Computed values

AlN, Mo substituting for Al, overall spin moment 1 μB when the defect charge is +2, 2 μB when it is +1 by DD-r2SCAN (remark: from an extrapolated curve; such barriers missed their lab check, and real ones can be far lower) → classical hole trapping barrier from configuration-coordinate potential energy curves, defect charge +1 before capture 0.42 eV
In-Zn-O in the amorphous phase (In:Zn at. ratio 2:1), O atom (bonded to 3 In; 2.77 Å from the defect) at an O vacancy (charge +2; the missing O was bonded to 3 In and 1 Zn; nearest metals In at 2.3 Å, In at 2.3 Å, In at 2.6 Å, Zn at 2.7 Å and In at 3.3 Å) by r2SCAN (remark: such values missed their lab check; a learned potential made the glass; includes a lasting rearrangement of the glass) → ¹⁷O quadrupolar coupling constant C_Q 5.75 MHz, quadrupolar asymmetry parameter η_Q 0.62
dehydrated amorphous SiO2 with strained, exposed Si sites and 1.4 free OH/nm², Cl atom (in Cl5Ta; bonded to Ta; Cl-Ta 2.32 Å; one of 3 alike) of reacted TaCl5 (inserted into a surface Si-O bond), adsorbed at a surface density of 0.69 × 10¹⁴ per cm² by r2SCAN ΔSCF on r2SCAN+rVV10 geometries (remark: not checked against measurements; one small patch, and a learned potential made the glass; the surface is metastable, as it has a lower form; other products may be lower) → Cl 2p3/2 CLS relative to gas-phase TaCl5 (Cl bonded to Ta, averaged over 5 atoms) -1.52 eV, initial-state part of the Cl 2p3/2 BE shift, referenced to Cl bonded to Ta in gaseous TaCl5, mean over 5 such atoms -0.81 eV, final-state component of the Cl 2p3/2 core-level shift (CLS) vs. Cl bonded to Ta in gas-phase TaCl5, mean of 5 such atoms -0.71 eV
Ga-Zn-O in the amorphous phase (Ga:Zn at. ratio 2:1), O atom (bonded to 1 Ga and 2 Zn at 1.81 to 1.95 Å), defect-free quenched configuration #5 by LAK on r2SCAN geometries (remark: such values missed their lab check; a learned potential made the glass) → ¹⁷O quadrupolar coupling constant C_Q 4.19 MHz
reaction Rh(acac)(cod)* + H* → Rh(cod)* + Hacac* on Rh(211), Hacac: acetylacetone (enol), acac: acetylacetonate, cod: 1,5-cyclooctadiene by r2SCAN+rVV10//rev-vdW-DF2 (remark: the same calculation in rev-vdW-DF2 missed its lab check; a lower path, on which other bonds change too, may exist; the barrier may be far too high, as the path may not begin at the reactant's lowest pose; only an estimate, as no saddle converged; the slab's lower magnetic state isn't used) → activation energy relative to the separately adsorbed reactants 0.93 eV
(0001) surface of GaN with three quarters of the topmost gallium atoms capped by NH2 and the remainder by NH3, etch step *Ga + *NH2 + HCl(g) → *Ga-Cl + NH3(g) (HCl turning NH2 into NH3), 1.05 nm² surface cell by HSE06-D3(BJ)//r2SCAN+rVV10 (remark: not checked against measurements; a higher saddle may lie on the way; the polar slab has an unscreened field; the saddle covers only a later part of the step; the saddle covers only part of the step; the saddle may be that of another motion) → reverse barrier height referenced to the adsorbed products 1.10 eV
SiC (space group F-43m), under a constant hydrostatic pressure of 4 GPa by RPBE → a-axis lattice constant 4.371 angstrom [observed: SiC (β (cubic), F-43m) at ambient pressure: a = 4.36 Å]
TiTaN2 (space group I41/amd, no. 141), V_Ti–F complex, F next to 6 N, 2 Ta and 1 Ti, vacancy formation included, F from HF releasing H2, removed Ti referenced to the pure element by r2SCAN (remark: not checked against measurements; the real crystal is probably full of vacancies, unlike this ideal one) → E_sol (no ZPE) 3.38 eV, ZPE-corrected solution energy 3.34 eV
baddeleyite-type HfO2, S–Nb defect pair (S_O–Nb_Hf), charge -1, spin 1, on the O site with 3 Hf at a mean 2.08 Å, about C1 symmetry, nucleus: S with 1 Nb at 2.34 Å, 3 Hf at 2.37 to 3.06 Å and 1 O at 2.69 Å, part of the defect, 2.34 Å from the atom with the most spin by HSE06 (remark: the isotropic part lacks core polarization) → ³³S hfcc a_iso -5.70 MHz, ³³S axial hyperfine coupling constant b (where A∥ = a + 2b) -0.77 MHz
GaAs, F interstitial, net charge +1 e by r2SCAN (remark: rough, as an atom is too loosely held to be harmonic; its structure depends on the supercell's size) → on-site spring constant k_min of fluorine in the most compliant direction 0.4 eV/Å², middle eigenvalue of the on-site force-constant matrix of F 2.0 eV/Å², on-site IFC of F (stiffest axis) 17.8 eV/Å²
gas-phase addition of HF to MoO2Cl2 to form MoO(OH)Cl2F by PBE0-D3(BJ)//ωB97X-D3(BJ) (remark: not checked against measurements) → enthalpy change from reactants to products at 298 K -11.4 kJ mol⁻¹
RuCl4 on Al-terminated RuAl(100) with 14.9 preadsorbed Al atoms per nm², surface cell area 1.07 nm² by optB88-vdW//rev-vdW-DF2 (remark: the same calculation in rev-vdW-DF2 missed its lab check on clean surfaces; an adsorbed state may be short-lived; the layer is metastable) → binding energy to the surface (negative if bound) -5.86 eV, E_ads − E_ads(clean surface), positive if weaker 1.08 eV
Co(CO) adsorbed on (110)-oriented, Al/Co-terminated CoAl after prior adsorption of 6.6 CO per nm², surface cell area 0.91 nm² by rev-vdW-DF2 → shortest bond between an Co atom of the adsorbate and an Co atom of the surface 2.30 angstrom, closest Co(ads)–Al(surf) contact 2.46 angstrom, intra-adsorbate Co–C bond length 1.79 angstrom, intra-adsorbate C–O bond length 1.15 angstrom
an extra O atom in amorphous Hf41Si11N48, in one cell, at the highest saddle of the easiest endless path, with nearby atoms Si 1.69, Si 1.73, Hf 2.34 Å away by r2SCAN (remark: a learned potential made the glass) → net Bader charge of the oxygen atom -1.71 e, approximate partial volume of O 6.3 Å³, greatest distance moved by a host atom (one of the silicon atoms) 0.47 angstrom
In-Ga-O in the amorphous phase (In:Ga at. ratio 1:5), O atom (bonded to 2 In and 1 Ga; 3.66 Å from the defect) at interstitial H (charge -1; as a hydroxyl; nearest metals Ga at 2.3 Å, Ga at 2.6 Å, In at 2.7 Å, Ga at 2.8 Å and Ga at 3.1 Å) by HSE06 on r2SCAN geometries (remark: such values missed their lab check; a learned potential made the glass; metals trap two of the electrons, and in HSE06 such forms are almost never as stable as charge +1) → ¹⁷O quadrupolar coupling constant C_Q 4.46 MHz
gas-phase reaction SiH3N(CH3)2 + H2O2 → SiH2(N(CH3)2)(OOH) + H2 by ωB97M-V//ωB97X-D3(BJ) (remark: this method missed its lab check on activation energies) → singlet TS enthalpy relative to isolated reactants (T = 298 K) 126.2 kJ mol⁻¹
the reaction BH2N(C(CH3)(NCH3))(CH3)* → BHN(C(CH3)(NCH3))(CH3)* + H* on Ru(10-15) by harmonic transition-state theory on rev-vdW-DF2 (remark: this method missed its lab check on barriers; a lower, chelated state may have been missed) → log10 k_fwd (s⁻¹) at 200 °C 12.3, log10 k_fwd (s⁻¹) at 300 °C 12.4, log10 k_fwd (s⁻¹) at 400 °C 12.5
HfZrO4 (space group Pc), S on O's site, on the O site with 2 Hf + 1 Zr neighbours at a mean 2.11 Å, net spin 0 μB at charge +2 and 1 μB at charge +1, in a metastable form at charge +1 by r2SCAN (remark: one charge is never the lowest (negative U); the carrier changes its orbital on the way; one vibration describes it poorly; such barriers missed their lab check, and real ones can be far lower) → Marcus barrier for electron capture in charge state +2 0.05 eV
Ge, P–P defect pair (P_Ge–P_Ge), overall spin moment 0 μB when the defect charge is +2, 1 μB when it is +1 by HSE06 (remark: the pair isn't bound at some charges; from an extrapolated curve; such values missed their lab check) → energy released on relaxing charge state +1 from the equilibrium geometry of charge state +2 to its own 0.32 eV, electron–phonon coupling strength (Huang–Rhys factor) in charge state +1, from the geometry of charge state +2 21
the reaction MoO2F2* → MoOF2* + O* on Mo(110) precovered with 10.7 F per nm², 1.12 nm² cell by harmonic transition-state theory on rev-vdW-DF2 (remark: this method missed its lab check on clean surfaces' barriers; the layer rearranges into a higher form than its reference, and a lower one may exist; the layer has a lower arrangement that the search missed; only an estimate, as no saddle converged; may be too fast, as any rise to the separated fragments isn't counted) → log10 k_fwd (s⁻¹) at 200 °C 10.0, log10 k_fwd (s⁻¹) at 300 °C 10.5, log10 k_fwd (s⁻¹) at 400 °C 10.8
an extra Ir atom in amorphous MgSiO3, charge -1, Fermi level at mid-gap, mean over cells' lowest sites by r2SCAN+rVV10 on r2SCAN geometries (remark: not checked against measurements; a learned potential made the glass) → solution energy referenced to bulk Ir 4.47 eV, solution energy relative to a free iridium atom -3.11 eV
pre-reactive complex for the protonolysis reaction Ta(NH2)2Cl3 + NH3 → Ta(NH2)3Cl2 + HCl in the gas phase, S = 0 by PW6B95-D3(BJ)//ωB97X-D3(BJ) (remark: not checked against measurements) → enthalpy minus the summed enthalpies of the isolated reactants, all at 298 K -95.3 kJ mol⁻¹
a-In–Ga–Zn–O with cation ratio In:Ga:Zn = 4:1:1, Ga atom (bonded to 4 O; 2.72 Å from the defect) at interstitial H (charge +1; as a hydroxyl; nearest metals Ga at 2.7 Å, Ga at 2.7 Å, In at 2.8 Å, In at 2.8 Å and In at 3.0 Å) by r2SCAN (remark: not checked against measurements; a learned potential made the glass; without the cell's charged background, about 0.2 eV higher per unit of positive charge; with the core hole its sign may differ) → initial-state Ga 1s core-level binding energy shift relative to the Ga average in the defect-free film 0.23 eV, defect-induced initial-state shift in the Ga 1s binding energy of the same atom 0.20 eV
dissociative electron ionisation of an isolated TiF4(CO) molecule into TiF4⁺, neutral CO and 2 outgoing electrons by CCSD(T)//ωB97X-D3(BJ) (remark: not checked against measurements) → thermochemical threshold at 0 K 14.61 eV